HSE06 hybrid DFT predicts that polar orthorhombic (Pca21) HfO2 with Eu on 6.25% of the cation sites and compensating vacancies on 1.56% of the O sites (stress-free, one quasi-random Hf30Eu2O63 cell) (remark: not checked against measurements) has a lattice constant a of 5.268 Å, a lattice constant b of 5.055 Å and a lattice constant c of 5.096 Å.